* intermetallic MoAl5 (space group P6322, no. 182): AM05 (remark: doubtful: it includes the strain energy of another functional's geometry) energy relative to the P321 structure -3.15 meV/atom